Simulation summary

crystal; space group; functional; result
CaMgSn₂O₆; No. 146; r²SCAN; "theoretical density 5.51 g/cc; E_hull (compound itself excluded from the hull) 47 meV/atom; E_coh per atom 5.07 eV atom⁻¹"
KCuZrTe₃; No. 63; r2SCAN+rVV10; "theoretical density 5.53 g/cc; E_hull (compound itself excluded from the hull) -42 meV/atom; E_coh per atom 4.04 eV atom⁻¹; density of states at the Fermi energy 0.05 per eV per atom"
Li₄MgS₃; No. 166; r²SCAN; "theoretical density 1.95 g/cc; E_coh per atom 3.64 eV atom⁻¹"
LuScIr₂; No. 225; r²SCAN; "theoretical density 14.27 g/cc; E_hull (compound itself excluded from the hull) 22 meV/atom; E_coh per atom 6.70 eV atom⁻¹; density of states at the Fermi energy 0.26 per eV per atom"